Simulation summary

formula  case  method  remark  result
one N atom replacing one O atom in amorphous In-Ga-Zn oxide (In:Ga:Zn atomic ratio 1:1:2)  on a host O site, original nearest neighbours Ga (1.86 Å), Ga (1.88 Å) and Zn (1.99 Å)  HISS  a learned potential made the glass; not checked against measurements, and a related check on crystals missed; one site in one model  reaction energy for filling the oxygen vacancy with ½N2 (charge state 0 → -1, Fermi level at the CBM, negative if favorable) -0.44 eV; reaction energy for filling the oxygen vacancy with ½N2 (charge state +2 → -1, Fermi level at the CBM, negative if favorable) -1.94 eV
one F atom replacing one O atom in amorphous In-Ga-Zn oxide (In:Ga:Zn atomic ratio 4:2:3)  mean across sites  HSE06  a learned potential made the glass; not checked against measurements  reaction energy for filling the oxygen vacancy with ½F2 (charge state 0 → +1, Fermi level at the CBM, negative if favorable) -4.50 eV
one N atom replacing one O atom in amorphous In-Ga-Zn oxide (In:Ga:Zn atomic ratio 1:1:4)  mean across sites  HSE06  a learned potential made the glass; not checked against measurements, and a related check on crystals missed; the sites that gave a value needn't be typical  reaction energy for filling the oxygen vacancy with ½N2 (charge state 0 → -1, Fermi level at the CBM, negative if favorable) 0.39 eV; reaction energy for filling the oxygen vacancy with ½N2 (charge state +2 → -1, Fermi level at the CBM, negative if favorable) -0.07 eV
one F atom replacing one O atom in amorphous In-Ga-Zn oxide (In:Ga:Zn atomic ratio 2:1:1)  original O-site coordination: 1 Zn + 3 In at 1.98, 2.07, 2.15 and 2.28 Å, respectively  r²SCAN  a learned potential made the glass; not checked against measurements; one site in one model  reaction energy for filling the oxygen vacancy with ½F2 (charge state 0 → +1, Fermi level at the CBM, negative if favorable) -4.39 eV; reaction energy for filling the oxygen vacancy with ½F2 (charge state +2 → +1, Fermi level at the CBM, negative if favorable) -4.36 eV
Cl on O's site in amorphous InGaZnO4  at an O site originally bonded to Zn at 1.91 Å, In at 2.16 Å, In at 2.16 Å, In at 2.29 Å  HSE06 (relaxed in HSE06)  a learned potential made the glass; not checked against measurements; one site in one model  reaction energy for filling the oxygen vacancy with ½Cl2 (charge state 0 → +1, Fermi level at the CBM, negative if favorable) -0.95 eV; reaction energy for filling the oxygen vacancy with ½Cl2 (charge state +2 → +1, Fermi level at the CBM, negative if favorable) -1.92 eV
one N atom replacing one O atom in amorphous In-Ga-Zn oxide (In:Ga:Zn atomic ratio 2:1:2)  oxygen position formerly bound to one zinc (1.97 Å) and two indium atoms (2.04, 2.09 Å)  HISS  a learned potential made the glass; not checked against measurements, and a related check on crystals missed; one site in one model  reaction energy for filling the oxygen vacancy with ½N2 (charge state 0 → -1, Fermi level at the CBM, negative if favorable) 0.68 eV; reaction energy for filling the oxygen vacancy with ½N2 (charge state +2 → -1, Fermi level at the CBM, negative if favorable) -0.19 eV
amorphous gallium zinc oxide (5:1 Ga:Zn) with one O replaced by F  in place of an O atom that had three Ga nearest neighbors at 1.83, 1.84 and 1.92 Å  DD-PBE0  a learned potential made the glass; not checked against measurements; one site in one model  reaction energy for filling the oxygen vacancy with ½F2 (charge state 0 → +1, Fermi level at the CBM, negative if favorable) -1.97 eV; reaction energy for filling the oxygen vacancy with ½F2 (charge state +2 → +1, Fermi level at the CBM, negative if favorable) -5.62 eV
one F atom replacing one O atom in amorphous In-Ga-Zn oxide (In:Ga:Zn atomic ratio 3:2:1)  original O-site coordination: 1 Ga + 3 In at 2.00, 2.15, 2.17 and 2.23 Å, respectively  HISS  a learned potential made the glass; not checked against measurements; one site in one model  reaction energy for filling the oxygen vacancy with ½F2 (charge state 0 → +1, Fermi level at the CBM, negative if favorable) -5.09 eV; reaction energy for filling the oxygen vacancy with ½F2 (charge state +2 → +1, Fermi level at the CBM, negative if favorable) -5.04 eV
one F atom replacing one O atom in amorphous In-Ga-Zn oxide (In:Ga:Zn atomic ratio 2:3:1)  on a host O site, original nearest neighbours Ga (1.86 Å), Ga (1.87 Å) and In (2.30 Å)  HSE06 (relaxed in HSE06)  a learned potential made the glass; not checked against measurements; one site in one model  reaction energy for filling the oxygen vacancy with ½F2 (charge state 0 → +1, Fermi level at the CBM, negative if favorable) -4.43 eV; reaction energy for filling the oxygen vacancy with ½F2 (charge state +2 → +1, Fermi level at the CBM, negative if favorable) -4.67 eV
amorphous indium zinc oxide (2:1 In:Zn) with one O replaced by N  avg. of 3 sites, 3 In + 1 Zn around the substituted O position  HSE06  a learned potential made the glass; not checked against measurements, and a related check on crystals missed; the sites that gave a value needn't be typical  reaction energy for filling the oxygen vacancy with ½N2 (charge state 0 → -1, Fermi level at the CBM, negative if favorable) 0.88 eV
F on O's site in amorphous In-Zn oxide (In:Zn = 1:2)  at an O site originally bonded to Zn at 1.92 Å, Zn at 1.99 Å, Zn at 2.06 Å, In at 2.28 Å  r²SCAN  a learned potential made the glass; not checked against measurements; one site in one model; includes a lasting rearrangement of the glass  reaction energy for filling the oxygen vacancy with ½F2 (charge state 0 → +1, Fermi level at the CBM, negative if favorable) -4.89 eV; reaction energy for filling the oxygen vacancy with ½F2 (charge state +2 → +1, Fermi level at the CBM, negative if favorable) -4.12 eV
F on O's site in amorphous Ga-Zn oxide (Ga:Zn = 1:5)  mean over 4 sites with 1 Ga + 3 Zn around the replaced O  HSE06  a learned potential made the glass; not checked against measurements  reaction energy for filling the oxygen vacancy with ½F2 (charge state 0 → +1, Fermi level at the CBM, negative if favorable) -3.93 eV; reaction energy for filling the oxygen vacancy with ½F2 (charge state +2 → +1, Fermi level at the CBM, negative if favorable) -4.97 eV
amorphous indium gallium oxide (1:2 In:Ga) with one O replaced by N  at an O site originally bonded to Ga at 1.79 Å, Ga at 1.83 Å  HSE06  a learned potential made the glass; not checked against measurements, and a related check on crystals missed; one site in one model  reaction energy for filling the oxygen vacancy with ½N2 (charge state 0 → -1, Fermi level at the CBM, negative if favorable) 0.77 eV; reaction energy for filling the oxygen vacancy with ½N2 (charge state +2 → -1, Fermi level at the CBM, negative if favorable) -1.67 eV
N on O's site in amorphous In-Ga-Zn oxide (In:Ga:Zn = 1:3:2)  at an O site originally bonded to Ga at 1.87 Å, In at 2.07 Å, In at 2.07 Å  HSE06 (relaxed in HSE06)  a learned potential made the glass; not checked against measurements, and a related check on crystals missed; one site in one model  reaction energy for filling the oxygen vacancy with ½N2 (charge state 0 → -1, Fermi level at the CBM, negative if favorable) 0.85 eV; reaction energy for filling the oxygen vacancy with ½N2 (charge state +2 → -1, Fermi level at the CBM, negative if favorable) -0.77 eV
amorphous indium gallium oxide (1:5 In:Ga) with one O replaced by F  in place of an O atom that had three Ga nearest neighbors at 1.87, 1.91 and 1.92 Å  HISS  a learned potential made the glass; not checked against measurements; one site in one model; includes a lasting rearrangement of the glass  reaction energy for filling the oxygen vacancy with ½F2 (charge state 0 → +1, Fermi level at the CBM, negative if favorable) -4.36 eV; reaction energy for filling the oxygen vacancy with ½F2 (charge state +2 → +1, Fermi level at the CBM, negative if favorable) -4.70 eV
one F atom replacing one O atom in amorphous In-Ga-Zn oxide (In:Ga:Zn atomic ratio 5:1:6)  at an O site with original bond lengths of 1.94, 1.97 and 2.03 Å (Zn–O) and 2.10 Å (In–O)  HSE06 (relaxed in HSE06)  a learned potential made the glass; not checked against measurements; one site in one model  reaction energy for filling the oxygen vacancy with ½F2 (charge state 0 → +1, Fermi level at the CBM, negative if favorable) -4.85 eV; reaction energy for filling the oxygen vacancy with ½F2 (charge state +2 → +1, Fermi level at the CBM, negative if favorable) -4.29 eV